DFT results

CuGaSe2 (CGSe) [#194] by GGA-PBEsol (remark: doubtful) → density of states within about 0.2 eV of the Fermi level 0.055 states/eV per atom
FeZn13 [#12] by GGA-PBE → shortest distance from Zn to its first shell of neighbours 2.554 Å, longest distance from Zn to its first shell of neighbours 3.209 Å
TiNbCo6 [#123] by SevenNet-0 (machine-learned potential) (remark: without LO-TO splitting) → highest zone-center phonon frequency 235 cm⁻¹
GeSi2O6 [C2], +1.2% uniaxial strain along [001] by GGA-PBEsol → mean electron effective mass 0.52 electron masses
TiVCN [P4/mmm] by GGA-PBEsol → volume 9.0 Å³ per atom
HfSiC2 [#160] by GGA-PBE → density 7.198 g/cm³, mean distance to the nearest neighbour 1.976 Å, lattice constant a 3.312 Å, lattice constant c 16.80 Å, mean distance from the Hf site to its 4 nearest neighbours 2.139 Å
Pd2Ge [#194], on the lattice of Pd2Si by LDA → density of states within about 0.2 eV of the Fermi level 0.471 states/eV per atom
ordered Hf0.4Zr0.6N [#139] by MACE-MPA-0 (machine-learned potential) (remark: without LO-TO splitting) → highest zone-center phonon frequency 456 cm⁻¹
ZnS (zinc monosulfide) [#225], at 12 GPa by GGA-PBEsol → computed band gap 0.00 eV [experiment: ZnS (phase not stated): band gap = 3.8 eV (n-type)]
Ba8Pb2AsP [#38] by AM05 → computed band gap 0.00 eV
CuGaBTe4 [#82], -1% uniaxial strain along [001] by AM05 → volume 25.8 Å³ per atom
Ta2W2C3N [Fmm2] by LDA → density of states within about 0.2 eV of the Fermi level 0.383 states/eV per atom
CdZn5S6 [#156] by GGA-PBE → computed smallest direct gap 1.529 eV
CaHg2Bi2 [#164] by GGA-PBEsol → density 9.561 g/cm³, mean distance to the nearest neighbour 3.001 Å, lattice constant a 4.919 Å, lattice constant c 7.121 Å, mean distance from the Hg site to its 4 nearest neighbours 3.012 Å
Co2Al3Sn [#227] by GGA-PBE → lattice constant a 11.29 Å
ordered Si0.5Ge0.5 [#40], +1.5% shear strain between [001] and [010] by PBE0 → computed smallest direct gap 1.686 eV